monoclinic gallium sesquioxide, Ag_Ga, +1 charge state, spin-1/2, at the Ga site with 6 O neighbors at an average distance of 2.00 Å, near-C1 symmetry by r2SCAN on HSE06 geometries -> total net spin on silver atoms 0.32 electrons, total net spin on gallium atoms 0.00 electrons, total net spin on oxygen atoms 0.69 electrons
fluorinated ZnO(10-10) (wurtzite) with F at 11.9 per nm², Al atom (in AlCl2; bonded to 2 Cl, and to F and O of the surface) of reacted AlCl3 (split into AlCl2 (on F and O) and Cl (on Zn)), adsorbate coverage of 0.75 per nm² by r2SCAN+rVV10 (remark: the surface is metastable, as it has a lower form; other products may be lower) -> length of the shortest aluminum–chlorine bond 2.08 Å, d_max(Al–Cl) 2.16 Å, Al–F(surf) bond length 1.75 Å, Al–O(surf) bond length 1.78 Å, vertical position with respect to the top non-H surface atom prior to adsorption 0.1 Å
HCOOH* decomposition to COOH* + H* over Ir(211) in the presence of coadsorbed ethylcyclopentadienyl (EtCp) at 1.6 nm⁻², lateral cell area: 1.82 nm² by harmonic transition-state theory on optB88-vdW//rev-vdW-DF2 (remark: the same calculation in rev-vdW-DF2 missed its lab check on clean surfaces' barriers) -> base-10 logarithm of the forward reaction rate constant in s⁻¹ at 200 °C 9.2, base-10 logarithm of the forward reaction rate constant in s⁻¹ at 300 °C 9.8, base-10 logarithm of the forward reaction rate constant in s⁻¹ at 400 °C 10.2, log10 of the reverse rate coefficient in s⁻¹ per surface site at 300 °C, for unit coverages of the reacting species 0.9
MgZnO2 [Pmc21], C on O's site, an ordered alloy, on the 2a site with 2 Mg + 2 Zn neighbours at a mean 1.98 Å, with the pure elements as reservoirs by HSE (remark: not checked against measurements) -> defect formation energy ΔHD,q (q = -1, EF = EV) 11.70 eV
oxidation of the Si-H bond of Si(OSiH3)(SiH3)2-H by ClO⁻ in aqueous solution, Si(OSiH3)(SiH3)2-H modelling native SiOx on Si, microsolvated by 3 additional H2O, c(etchant) = 1 mol/L, oxidation in multiple steps by ωB97M-V/SMD//B3LYP-D4 (remark: this method missed its lab check; no saddle was found, so a constrained structure stands in for it) -> ΔE_elec of TS1 (Si-O formation) vs. separated reactants -42.0 kJ/mol
monoclinic ZrO2 [P21/c], Ti on Zr's site, net spin 1 μB at charge -1 and 2 μB at charge -2 by DD-r2SCAN (remark: such values missed their lab check) -> relaxation energy in charge state -1, from the equilibrium geometry of charge state -2 0.92 eV, Huang–Rhys factor for lattice relaxation after the charge-state change -2 → -1, evaluated in charge state -1 14, effective vibrational quantum ħΩ at charge -1 along the generalized coordinate Q between charge states -1 and -2 57 meV, effective vibrational quantum ħΩ at charge -2 along the generalized coordinate Q between charge states -1 and -2 52 meV
adsorbate-free monoclinic HfO2(001) surface, ordered monolayer of the carboxylic acid C13H23F3O2 (R-COOH → RCOO* + H*, R = 12,12,12-trifluorododecyl, H* on a surface anion) by BEEF-vdW on rev-vdW-DF2 geometries (remark: this kind of calculation missed its lab check; at one density or more, includes a rearrangement of the surface) -> most favorable packing density by energy per molecule (2.53 or 3.79) 2.53 molecules/nm²
carbon at the coincidence-lattice interface of iridium (111) with the nitrogen-terminated (111) face of TiN, area per solute 1.02 nm², supercell with 16:13 surface cells, rotation angle 13.9°, in-plane strains in TiN of 0.8% and 0.8% by r²SCAN (remark: this method missed its lab check; an idealized interface, with no sites tried inside the TiN) -> solute-induced change in the work of separation per solute atom in the Rice-Wang model, solute on the TiN side after fracture (negative = embrittling) 0.37 eV, solute-induced change in the work of separation per unit area, with the solute left on the TiN fracture surface 0.06 J/m2
bare α-Al2O3 surface with (0001) orientation, reaction BCl3 → BCl2* + Cl* (dissociative adsorption), lateral cell area of 1.37 nm² by rev-vdW-DF2//r2SCAN+rVV10 (remark: r2SCAN+rVV10 missed its lab check on barriers) -> Ea (relative to the adsorbed state) 0.08 eV, apparent activation energy (TS relative to the separated reactants) -1.86 eV
O vacancy near the interface of SiO2 on polar Al0.25Ga0.75N surfaces, 1.4 Å inside a-SiO2, from interface 1, the metal face (0001) of Al0.25Ga0.75N against SiO2, site with 1 Ga + 2 Si neighbours by HSE (remark: one site in one model; this method missed its lab check) -> isotropic hyperfine coupling constant A_iso of the 69Ga nucleus with the most spin density, charge state -1 3105.8 MHz
isolated HF molecule on free-standing 1L h-BN with an 16-atom pyrene-type pore whose 10 rim atoms are each bonded to one H, relaxed defect not equivalent on both faces, the upper face chosen by convention by rev-vdW-DF2 on r2SCAN+rVV10 geometries (remark: r2SCAN+rVV10 missed its lab check on the few such cases measured; partly strain, at r2SCAN+rVV10's lattice constant; only a gas that has settled in a well meets a barrier) -> energy at the top of the permeation barrier, measured from the gas-phase level -0.193 eV
Rh(C2H4)2_ads on rhodium (100) by rev-vdW-DF2 -> minimum Rh-Rh bond length between adsorbate and surface 2.56 Å, closest C(ads)–Rh(surf) contact 2.10 Å, length of the longest Rh-C bond within the adsorbed species 2.49 Å, longest C-C bond length in the adsorbate 1.48 Å, rhodium–hydrogen bond length in the adsorbate 1.91 Å, carbon–hydrogen bond length in the adsorbate 1.15 Å
Si(001)-(2×1):H surface (termination intact outside the sites involved), band of the antisymmetric Ge-H stretch of GeH3 bonded to Ge (2 modes per cell) at the reacting site after the step Ge2H6(g) → Ge2H5* + H* (at the two atoms of one dimer (bare Ge and bare Ge)), A_cell = 2.4 nm² by r2SCAN+rVV10 (remark: the product may have lower forms) -> min. harmonic freq. in the band 2146 cm^-1, harmonic wavenumber of the highest mode in the band 2155 cm^-1, harmonic vibrational frequency for an electric field normal to the surface 2147 cm^-1, harmonic wavenumber ν̃ probed by an in-plane electric field 2154 cm^-1
SiHCl3 on N(CH3)2-covered C54 TiSi2(111) (Si-terminated, initially 3.7 N(CH3)2/nm²), lateral cell area: 1.36 nm² by rev-vdW-DF2 (remark: this method missed its lab check on clean surfaces; a pose with a barely broken bond is lower; an adsorbed state may be short-lived) -> ΔE_ads relative to the clean surface (positive = weaker adsorption) -0.02 eV
hafnium zirconate (HfZrO4) [No. 65], B_i by DD-RSH-CAM (remark: a lower state may be missing; a charge may not be stable; the carriers may be the host's own; this method missed its lab check) -> (-3/-4) level's depth below the conduction band minimum 0.64 eV
MoP [P-6m2], O migration by the interstitial mechanism, at the highest saddle for diffusion within the (001) plane, O next to 1 P and 2 Mo by r²SCAN -> Bader charge on O -1.45 e, V_Bader(O) 8.6 Å³
anatase TiO2 [I41/amd], Cr on Ti's site, net spin 1 μB at charge +1 and 2 μB at charge 0 by r²SCAN (remark: such energies were too low in their lab check) -> vertical transition energy for radiative electron capture, initial charge state +1 0.55 eV, vertical defect-to-conduction-band transition energy, initial charge 0 2.36 eV
MoF6 adsorbed on Mo(321) precovered with 10.8 NH per nm², 1.11 nm² cell by r2SCAN+rVV10//rev-vdW-DF2 (remark: the same calculation in rev-vdW-DF2 missed its lab check on clean surfaces) -> adsorption energy ΔE_ads (exothermic negative) -3.22 eV
hexagonal La2O3(0001) hydroxylated to 10.0 OH groups/nm², C atom (in C6H6N; bonded to N and 2 C) of the adsorbed product of the step OH* + aniline → NHPh* + H2O, adsorbate coverage of 0.83 per nm² by PBEsol ΔSCF on r2SCAN+rVV10 geometries (remark: its lab check passed, but had no case like this; one of several forms of this termination; the surface is metastable, as it has a lower form; the product may have lower forms; a little less sure, as it converged slowly) -> EB(C 1s) (adsorbate-free surface E_vac = 0, calibrated to one experimental line) 289.32 eV
Ge(100)-(2×1):H with one H per dimer atom, etch step (*Ge)2(*GeH)Ge(OCH3) + HF(g) → (*Ge)2GeF(OCH3) + *GeH2 (HF breaking the Ge-Ge dimer bond), 1.28 nm² slab model by transition-state theory on rev-vdW-DF2//r2SCAN+rVV10 (remark: r2SCAN+rVV10 missed its lab check on barriers) -> log₁₀ of the barrier-crossing rate (s⁻¹ per free site) from the gas phase at 25 °C and 1 Torr -9.9, log₁₀ of the barrier-crossing rate (s⁻¹ per free site) from the gas phase at 250 °C and 1 Torr -4.2, log₁₀ of the barrier-crossing rate (s⁻¹ per free site) from the gas phase at 600 °C and 1 Torr -1.1, log₁₀ of the surface reaction rate constant k (s⁻¹) from the adsorbed state at 25 °C -8.9, log₁₀ of the surface reaction rate constant k (s⁻¹) from the adsorbed state at 250 °C 0.5, log₁₀ of the surface reaction rate constant k (s⁻¹) from the adsorbed state at 600 °C 5.6
C_O with added F near the a-HfO2/a-InGaZnO4 interface, a-InGaZnO4 side of interface 1, d = 0.9 Å by HSE (remark: one site in one model; one charge is only metastable; includes a wider rearrangement of the stack; an unsure charge correction; this method missed its lab check) -> thermodynamic charge-state transition energy (+3/+2) measured from the valence band top of amorphous InGaZnO4 4.56 eV
Si0.75Ge0.25(001)/SiO2 heterostructure with the Si0.75Ge0.25 epitaxially strained to Si, Si atom (bonded to 4 Si at 2.34 to 2.62 Å; 2.1 Å from the defect's centre; 3.4 Å into the Si0.75Ge0.25 from the interface) at a Ge vacancy (charge -1; spin moment 1 μB; 2.1 Å into the Si0.75Ge0.25 from the interface) in a stack by PBEsol ΔSCF on HSE06 geometries (remark: atoms' shifts narrowly missed their lab check; one small model of the interface; the alloy is an ordered stand-in; the mean of any spin-split line; the frozen core made Si's shifts 12% too large in test molecules) -> Si 2p CLS vs. the mean BE in the defect-free Si0.75Ge0.25 interior -0.75 eV
(Zn, Zr)-codoped w-AlN with Zn on 8.33% and Zr on 8.33% of cation sites, -1% biaxially strained (0001) film, disorder represented by a single Al40Zn4Zr4N48 SQS, concerted polarization flip through the flat-layered hexagonal structure by GGA-PBEsol (remark: the same calculation in r2SCAN+rVV10 missed its lab check; real films switch at far lower fields) -> intrinsic Ec from the steepest slope of the path (forward) 32.2 MV/cm, intrinsic coercive field from the maximum slope of the switching path, backward 32.5 MV/cm
a shorted capacitor of polar (Pca21) Hf0.5Zr0.5O2 (001) between Mo(110) electrodes, 8 cation planes thick, ordered alloy, bcc Mo strained to fit the film, abrupt single-domain model, polarization counted from cubic fluorite, with Ti in place of all the outermost cations at its top interface, polarized toward the top interface by LDA on r2SCAN+rVV10 geometries (remark: not checked against measurements) -> out-of-plane internal field E_int in the film (positive if parallel to the polarization) 2.9 MV/cm